According to HSE06, SbSc₄Te₄ [#12] (-1% strain applied along the [001] axis) has a volume of 27.5 Å³/atom.

At the PBEsol level, ordered CdSe₀.₁₂₅Te₀.₈₇₅ [#160] shows a mean electron mass of 0.05 m_e.

At the MACE-MPA-0 (machine-learned potential) level, LiMgPbPt [#216] shows a bulk modulus of 68 GPa.

According to mBEEF, AlAs₄In₆P₃ [#160] has an energy of formation of -0.04 eV/atom.

At the HSE06+D3 level, Ga₂Mg₂S₅ [#164] (+1% (0001) biaxial strain) shows a strain normal to the (0001) plane of -0.439 %.

At the r2SCAN level, H₂SSr₂ [#139] shows a mean electron mass of 0.50 m_e.

According to PBEsol, Ge₃Ta₅Ti [#146] (+1.6% (0001) biaxial strain) has a volume of 17.8 Å³/atom.

At the rVV10 level, fcc argon [#225] shows a shear modulus (Hill average) of 2.51 GPa, a Young's modulus (Hill average) of 6.43 GPa, an elastic constant C11 of 6.76 GPa, an elastic constant C12 of 4.04 GPa and an elastic constant C44 of 3.77 GPa. As measured, it has a shear modulus of 1 GPa (solid, 76.8 K, Hill average of single-crystal elastic constants), a Young's modulus of 3.5 GPa (solid, 0 K), a C11 of 4.24 GPa (fcc, 10 K), a C12 of 1.83 GPa (solid, single crystal, 0 K, ultrasonic pulse echo) and a C44 of 0.98 GPa (solid, single crystal, 80 K).